Computed values

LaNpO₂S (space group P3m1) was studied in r2SCAN meta-GGA, where its first-neighbor distance r(Np–O) equals 2.34 angstrom, its first-neighbor distance r(La–O) equals 2.41 angstrom and its first-neighbor distance r(Np–S) equals 3.00 angstrom. Within r2SCAN meta-GGA, Cs₃O₇Pu₂ (space group I4/mmm) is found to have a first-neighbor distance r(Pu–O) of 1.92 angstrom and a first-neighbor distance r(Cs–O) of 3.09 angstrom. Within r2SCAN meta-GGA, Au₉Zn₄ (space group I4/m) is found to have a first-neighbor distance r(Au–Zn) of 2.69 angstrom. Al₃Au₂Ca₃ (space group Pnma) was studied in r2SCAN meta-GGA, where its first-neighbor distance r(Au–Al) equals 2.59 angstrom, its first-neighbor distance r(Ca–Al) equals 3.12 angstrom and its first-neighbor distance r(Ca–Au) equals 3.17 angstrom. CoGeNi (space group Pnma) was studied in r2SCAN meta-GGA, where its first-neighbor distance r(Co–Ge) equals 2.34 angstrom and its first-neighbor distance r(Ni–Ge) equals 2.41 angstrom. Ce₃NaRb₄S₈ (space group R3̄m) was studied in r2SCAN+rVV10, where its first-neighbor distance r(Ce–S) equals 2.76 angstrom, its first-neighbor distance r(Na–S) equals 2.92 angstrom and its first-neighbor distance r(Rb–S) equals 3.25 angstrom. C₄H₁₀K₂O₁₂P₄Zn₂ (space group P1̄) was studied in r2SCAN+rVV10, where its first-neighbor distance r(H–O) equals 1.07 angstrom, its first-neighbor distance r(H–C) equals 1.09 angstrom, its first-neighbor distance r(P–O) equals 1.52 angstrom, its first-neighbor distance r(Zn–O) equals 1.92 angstrom and its first-neighbor distance r(K–O) equals 2.64 angstrom. B₃₆CCa₃Si₉ (space group R3m) was studied in r2SCAN meta-GGA, where its first-neighbor distance r(B–C) equals 1.63 angstrom, its nearest-neighbour B–B distance equals 1.73 angstrom, its first-neighbor distance r(Si–C) equals 1.84 angstrom, its first-neighbor distance r(Si–B) equals 1.96 angstrom, its nearest-neighbour Si–Si distance equals 2.35 angstrom and its first-neighbor distance r(Ca–B) equals 2.77 angstrom. B₂Mo₂Ru₅Si (space group P4/mbm) was studied in r2SCAN meta-GGA, where its first-neighbor distance r(Ru–B) equals 2.16 angstrom, its first-neighbor distance r(Ru–Si) equals 2.48 angstrom and its first-neighbor distance r(Mo–B) equals 2.55 angstrom. Within r2SCAN meta-GGA, Ca3Ni6PtB2 (space group R-3m) is found to have a first-neighbor distance r(Ni–B) of 1.99 angstrom, a first-neighbor distance r(Ni–Pt) of 2.67 angstrom, a first-neighbor distance r(Ca–Ni) of 2.90 angstrom and a first-neighbor distance r(Ca–Pt) of 3.00 angstrom. Within r2SCAN meta-GGA, BaAlH4I (space group C2/m) is found to have a first-neighbor distance r(Al–H) of 1.60 angstrom, a first-neighbor distance r(Ba–H) of 2.53 angstrom and a first-neighbor distance r(H–I) of 3.45 angstrom. Within r2SCAN meta-GGA, BaMoN₃Na (space group C2/c) is found to have a first-neighbor distance r(Mo–N) of 1.82 angstrom, a first-neighbor distance r(Na–N) of 2.38 angstrom and a first-neighbor distance r(Ba–N) of 2.86 angstrom. Within r2SCAN meta-GGA, ordered Ba₀.₅Sr₀.₅Si (space group Amm2) is found to have a nearest-neighbour Si–Si distance of 2.49 angstrom, a first-neighbor distance r(Sr–Si) of 3.31 angstrom and a first-neighbor distance r(Ba–Si) of 3.36 angstrom. Within r2SCAN+rVV10, K₃La₃Te₈U (space group R3̄m) is found to have a first-neighbor distance r(U–Te) of 3.10 angstrom, a first-neighbor distance r(La–Te) of 3.22 angstrom and a first-neighbor distance r(K–Te) of 3.50 angstrom. Within r2SCAN+rVV10, C₉H₂₀Cl₂O₄Ti (space group P1̄) is found to have a first-neighbor distance r(H–O) of 1.00 angstrom, a first-neighbor distance r(H–C) of 1.09 angstrom, a first-neighbor distance r(C–O) of 1.41 angstrom, a nearest-neighbour C–C distance of 1.51 angstrom, a first-neighbor distance r(Ti–O) of 1.77 angstrom and a first-neighbor distance r(Ti–Cl) of 2.32 angstrom. BaBeAsH (space group P4/nmm) was studied in r2SCAN meta-GGA, where its first-neighbor distance r(Be–As) equals 2.38 angstrom and its first-neighbor distance r(Ba–H) equals 2.60 angstrom. CuIrPt₂ (space group R3̄m) was studied in r2SCAN meta-GGA, where its first-neighbor distance r(Pt–Cu) equals 2.64 angstrom and its nearest-neighbour Ir–Ir distance equals 2.73 angstrom. C₁₂H₁₂BIN₂O₃ (space group P1̄) was studied in r2SCAN+rVV10, where its first-neighbor distance r(H–O) equals 0.97 angstrom, its first-neighbor distance r(H–N) equals 1.02 angstrom, its first-neighbor distance r(C–H) equals 1.08 angstrom, its first-neighbor distance r(C–O) equals 1.25 angstrom, its first-neighbor distance r(C–N) equals 1.33 angstrom and its first-neighbor distance r(B–O) equals 1.36 angstrom. NaO₄SiTl (space group Pnma) was studied in r2SCAN meta-GGA, where its first-neighbor distance r(Si–O) equals 1.62 angstrom, its first-neighbor distance r(Tl–O) equals 2.16 angstrom and its first-neighbor distance r(Na–O) equals 2.36 angstrom. Chevrel-phase Mo₆NdSe₈ was studied in r2SCAN meta-GGA, where its first-neighbor distance r(Mo–Se) equals 2.52 angstrom and its first-neighbor distance r(Nd–Se) equals 2.89 angstrom. K₄O₅Re (space group I4) was studied in r2SCAN meta-GGA, where its first-neighbor distance r(Re–O) equals 1.76 angstrom and its first-neighbor distance r(K–O) equals 2.61 angstrom. In₃Sc₄Sn (space group Pmm2) was studied in r2SCAN meta-GGA, where its nearest-neighbour In–In distance equals 2.87 angstrom, its first-neighbor distance r(In–Sn) equals 2.90 angstrom, its first-neighbor distance r(Sc–In) equals 2.96 angstrom and its first-neighbor distance r(Sc–Sn) equals 2.97 angstrom. NiO₆TeZn₂ (space group C2/c) was studied in r2SCAN+U, where its first-neighbor distance r(Te–O) equals 1.90 angstrom, its first-neighbor distance r(Zn–O) equals 1.94 angstrom and its first-neighbor distance r(Ni–O) equals 2.05 angstrom. Mg3Ni6Ga2 (space group Im-3m) was studied in r2SCAN meta-GGA, where its first-neighbor distance r(Ni–Ga) equals 2.37 angstrom and its first-neighbor distance r(Mg–Ni) equals 2.63 angstrom. Within r2SCAN meta-GGA, BiS₂Zr (space group R3̄m) is found to have a first-neighbor distance r(Zr–S) of 2.58 angstrom and a first-neighbor distance r(Bi–S) of 2.86 angstrom. CaCo2(P2O7)2 (space group P1) was studied in r2SCAN+U, where its first-neighbor distance r(P–O) equals 1.48 angstrom, its first-neighbor distance r(Co–O) equals 1.92 angstrom and its first-neighbor distance r(Ca–O) equals 2.18 angstrom. BiCdCl (space group Cm) was studied in r2SCAN+rVV10, where its first-neighbor distance r(Cd–Cl) equals 2.59 angstrom and its first-neighbor distance r(Bi–Cd) equals 2.80 angstrom. CaPd6Au2 (space group P42/mnm) was studied in r2SCAN meta-GGA, where its nearest-neighbour Pd–Pd distance equals 2.76 angstrom, its first-neighbor distance r(Pd–Au) equals 2.78 angstrom and its first-neighbor distance r(Ca–Pd) equals 2.87 angstrom. Within r2SCAN+rVV10, C₁₉H₁₄F₃OP (space group P1̄) is found to have a first-neighbor distance r(C–H) of 1.08 angstrom, a first-neighbor distance r(C–F) of 1.34 angstrom, a nearest-neighbour C–C distance of 1.39 angstrom and a first-neighbor distance r(P–O) of 1.49 angstrom. O₄₀Sb₉V₁₁ (space group P1̄) was studied in r2SCAN+U, where its first-neighbor distance r(V–O) equals 1.74 angstrom and its first-neighbor distance r(Sb–O) equals 1.95 angstrom. Within r2SCAN meta-GGA, LaPdPtGe2 (space group P4/nmm) is found to have a first-neighbor distance r(Pt–Ge) of 2.50 angstrom, a first-neighbor distance r(Pd–Ge) of 2.55 angstrom and a first-neighbor distance r(La–Ge) of 3.30 angstrom. C4H4BrCuO4PS (space group P21/c) was studied in r2SCAN+rVV10, where its first-neighbor distance r(H–O) equals 0.97 angstrom, its first-neighbor distance r(H–C) equals 1.08 angstrom, its nearest-neighbour C–C distance equals 1.36 angstrom, its first-neighbor distance r(P–O) equals 1.52 angstrom, its first-neighbor distance r(C–S) equals 1.71 angstrom and its first-neighbor distance r(Cu–O) equals 1.89 angstrom.